Computed values

1. clean (110) surface of tantalum, surface Ta atom (bonded to 10 Ta, and to O of the adsorbate; level with the adsorbate-free surface's top heavy atom; one of 2 alike) beside reacted H2O (split into OH (on Ta) and H (on Ta)), surface coverage 0.81 nm⁻²: RPBE ΔSCF on r2SCAN+rVV10 geometries (remark: other products may be lower) Ta 4f7/2 binding energy (referenced to the Fermi level, calibrated to one measured line) 22.03 eV, Ta 4f7/2 binding energy shift relative to the substrate peak 0.46 eV
2. clean c-TaN(100) with a distorted structure, surface Ta atom (bonded to H and 4 N, and to Si of the adsorbate; 0.5 Å below the adsorbate-free surface's top heavy atom; one of 2 alike) beside reacted trisilylamine (split into SiH2 (on N and Ta), 3 × H (on Ta) and H4NSi2 (on N and Ta)), surface coverage 0.65 nm⁻²: RPBE ΔSCF on r2SCAN+rVV10 geometries (remark: its lab check passed, but had no case like this; the thin slab distorts; the surface is metastable, as it has a lower form; the slab is probably too thin, so it may be 0.4 eV off; its calibration, in a metal, may not carry over; other products may be lower) Ta 4f7/2 binding energy (referenced to the Fermi level, calibrated to one measured line) 23.12 eV
3. α-cristobalite SiO2(101) with 4.9 single silanols per nm², Ta atom (in Cl3HTa; bonded to H and 3 Cl, and to 2 O of the surface) of the adsorbed product of the step O-TaCl4* + SiH4 → O-TaHCl3* + SiH3Cl (earlier: TaCl5 binds at O-H and loses Cl as HCl), coverage 0.61 per nm²: PBEsol ΔSCF on r2SCAN+rVV10 geometries (remark: its lab check passed, but had no case like this; its calibration, in a metal, may not carry over; the product may have lower forms; less sure for a transition metal in a compound) binding energy E_b of the tantalum 4f7/2 level with respect to the vacuum level of the surface without adsorbates (calibrated to one measured line) 32.05 eV
4. clean (111) surface of iridium, Ta atom (bonded to 5 Cl, and to 3 Ir of the surface) of intact adsorbed TaCl5, surface coverage 0.98 nm⁻²: RPBE ΔSCF on r2SCAN+rVV10 geometries (remark: its lab check passed, but had no case like this; its calibration, in a metal, may not carry over; less sure for a transition metal in a compound) Ta 4f7/2 binding energy (referenced to the Fermi level, calibrated to one measured line) 24.20 eV
5. Si(100)-(2×1), with one OH and one H on each dimer, and every OH on the same side of the row, Ta atom (bonded to 5 Cl, and to O of the surface) of intact adsorbed TaCl5, coverage 0.85 per nm²: PBEsol ΔSCF on r2SCAN+rVV10 geometries (remark: its lab check passed, but had no case like this; its calibration, in a metal, may not carry over; less sure, as electrons probably drifted into a level that the hole pulls down; less sure for a transition metal in a compound) binding energy E_b of the tantalum 4f7/2 level with respect to the vacuum level of the surface without adsorbates (calibrated to one measured line) 30.50 eV
6. gaseous (tert-butylimido)tris(ethylmethylamido)tantalum (Ta(NtBu)(NEtMe)3), Ta atom (bonded to 4 N), isolated molecule: PBEsol ΔSCF on r2SCAN+rVV10 geometries (remark: its lab check passed, but lacked some of these elements; its calibration, in a metal, may not carry over; less sure for a transition metal in a compound) Ta 4f7/2 ionization potential (IP, relative to vacuum, aligned to one experimental line) 28.55 eV
7. amorphous Al2O3 with 7.2 OH per nm², Ta atom (bonded to 5 Cl, and to O of the surface) of intact adsorbed TaCl5, coverage 0.90 per nm²: HSE06 ΔSCF on r2SCAN+rVV10 geometries (remark: its lab check passed, but had no case like this; one small patch, and a learned potential made the glass; the surface is metastable, as it has a lower form; its calibration, in a metal, may not carry over; a bond of the surface opens; less sure for a transition metal in a compound) binding energy E_b of the tantalum 4f7/2 level with respect to the vacuum level of the surface without adsorbates (calibrated to one measured line) 31.26 eV
8. amorphous HfO2 bearing 6.7 OH groups per square nanometer, Ta atom (bonded to 5 Cl, and to O of the surface) of intact adsorbed TaCl5, surface coverage 0.84 nm⁻²: HSE06 ΔSCF on r2SCAN+rVV10 geometries (remark: its lab check passed, but had no case like this; one small patch, and a learned potential made the glass; its calibration, in a metal, may not carry over; a bond of the surface opens; less sure for a transition metal in a compound) binding energy E_b of the tantalum 4f7/2 level with respect to the vacuum level of the surface without adsorbates (calibrated to one measured line) 31.25 eV
9. O-covered Mo(110) (0.50 ML, threefold sites, 2×1), Ta atom (in C8H24N4Ta; bonded to 4 N, and to 2 O of the surface) of reacted Ta(NMe2)5 (split into C8H24N4Ta (on Mo and O) and C2H6N (on Mo)), surface coverage 0.89 nm⁻²: r2SCAN ΔSCF on r2SCAN+rVV10 geometries (remark: its lab check passed, but had no case like this; its calibration, in a metal, may not carry over; other products may be lower; less sure for a transition metal in a compound) Ta 4f7/2 binding energy (referenced to the Fermi level, calibrated to one measured line) 25.25 eV
10. clean C54-TiSi2(001) slab, Ta atom (bonded to 5 Cl, and to 2 Si and 2 Ti of the surface) of intact adsorbed TaCl5, surface coverage 0.64 nm⁻²: PBEsol ΔSCF on r2SCAN+rVV10 geometries (remark: its lab check passed, but had no case like this; the thin slab distorts; the surface is metastable, as it has a lower form; its calibration, in a metal, may not carry over; at best metastable, as a reacted form is lower; less sure for a transition metal in a compound) Ta 4f7/2 binding energy (referenced to the Fermi level, calibrated to one measured line) 23.43 eV
11. clean (0001) surface of ruthenium, Ta atom (bonded to 5 F, and to Ru of the surface) of intact adsorbed TaF5, surface coverage 0.99 nm⁻²: RPBE ΔSCF on r2SCAN+rVV10 geometries (remark: its lab check passed, but had no case like this; its calibration, in a metal, may not carry over; less sure for a transition metal in a compound) Ta 4f7/2 binding energy (referenced to the Fermi level, calibrated to one measured line) 25.47 eV
12. gaseous (tert-butylimido)tris(dimethylamido)tantalum (Ta(NtBu)(NMe2)3), Ta atom (bonded to 4 N), isolated gas-phase molecule: r2SCAN ΔSCF on r2SCAN+rVV10 geometries (remark: its lab check passed, but lacked some of these elements; its calibration, in a metal, may not carry over; less sure for a transition metal in a compound) Ta 4f7/2 ionization potential (IP, relative to vacuum, aligned to one experimental line) 29.01 eV
13. pristine (010) facet of Pnma NiSi (smallest lattice constant b), Ta atom (in Cl3Ta; bonded to 3 Cl, and to Si and 2 Ni of the surface) of reacted TaCl5 (split into Cl3Ta (on Ni and Si) and 2 × Cl (on Si)), surface coverage 0.89 nm⁻²: PBEsol ΔSCF on r2SCAN+rVV10 geometries (remark: its lab check passed, but had no case like this; the thin slab distorts; the surface is metastable, as it has a lower form; its calibration, in a metal, may not carry over; other products may be lower; less sure for a transition metal in a compound) Ta 4f7/2 binding energy (referenced to the Fermi level, calibrated to one measured line) 24.08 eV
14. bare TiN(100), Ta atom (bonded to 5 Cl, and to N of the surface) of intact adsorbed TaCl5, coverage 0.86 per nm²: PBEsol ΔSCF on r2SCAN+rVV10 geometries (remark: its lab check passed, but had no case like this; its calibration, in a metal, may not carry over; less sure for a transition metal in a compound) Ta 4f7/2 binding energy (referenced to the Fermi level, calibrated to one measured line) 24.03 eV
15. gaseous pentamethoxotantalum (Ta(OMe)5), Ta atom (bonded to 5 O), isolated gas-phase molecule: RPBE ΔSCF on r2SCAN+rVV10 geometries (remark: its lab check passed, but lacked some of these elements; its calibration, in a metal, may not carry over; less sure for a transition metal in a compound) Ta 4f7/2 ionization potential (IP, relative to vacuum, aligned to one experimental line) 30.92 eV
16. gaseous (tert-butylimido)tris(diethylamido)tantalum (Ta(NtBu)(NEt2)3), Ta atom (bonded to 4 N), isolated gas-phase molecule: PBEsol ΔSCF on r2SCAN+rVV10 geometries (remark: its lab check passed, but lacked some of these elements; its calibration, in a metal, may not carry over; less sure for a transition metal in a compound) Ta 4f7/2 ionization potential (IP, relative to vacuum, aligned to one experimental line) 28.45 eV
17. amorphous Ta2O5 with 4.7 OH per nm², surface Ta atom (bonded to 5 O; 3.6 Å below the surface's top heavy atom; one of 4 alike): HSE06 ΔSCF on r2SCAN+rVV10 geometries (remark: its lab check passed, but had no case like this; one small patch, and a learned potential made the glass; the surface is metastable, as it has a lower form; its calibration, in a metal, may not carry over; less sure for a transition metal in a compound) Ta 4f7/2 ionization potential (IP, relative to vacuum, aligned to one experimental line) 31.02 eV